Calculated properties

Within HISS, a near-interface nitrogen interstitial in SiO2/Si(001) model 2 (1.3 Å into the Si from interface 1, bonded to 3 Si at charge +1, bonded to 3 Si at charge -1) (remark: one site in one model; shallow levels aren't counted; includes a wider rearrangement of the stack; the defect moves or rebonds away from this site) is found to have a stable charge with the Fermi level at the VBM of Si of 1 e and a stable charge with the Fermi level at the CBM of Si of -1 e. substitutional N_Si near the interface of Si4O5N2 with an Si(001) substrate (7.3 Å into the Si from interface 1) was studied in r2SCAN meta-GGA (remark: one site in one model; shallow levels aren't counted), where its stable charge with the Fermi level at the VBM of Si equals 0.00 e and its stable charge with the Fermi level at the CBM of Si equals -1 e. Within TASK, a silicon vacancy (V_Si) in the vicinity of the Si(001)-HfSiO4 interface (0.4 Å into the Si from interface 1, the upper (001) face of Si against HfSiO4, at a site bonded to 2 O + 2 Si) (remark: one site in one model; shallow levels aren't counted; includes a wider rearrangement of the stack) is found to have a stable charge with the Fermi level at the VBM of Si of 0.00 e and a stable charge with the Fermi level at the CBM of Si of -2 e.